* m-ZrO2, Ti–O complex (Ti_{Zr}–O_{i}), charge -1, spin 1/2, about C1 symmetry, nucleus: Zr with 8 O at 2.07 to 2.36 Å, 2.2 Å from the atom with the most spin: HSE06 (remark: this charge is never the stable one) ⁹¹Zr quadrupole coupling constant CQ 18.3 MHz, asymmetry parameter η 0.25, site spin magnetisation (Voronoi-cell integration) -0.014 electrons, local s-channel spin population (PAW-sphere projection) -0.003 electrons, atomic p spin population ρp (PAW sphere) -0.001 electrons, d contribution to the site's PAW-sphere spin magnetisation -0.010 electrons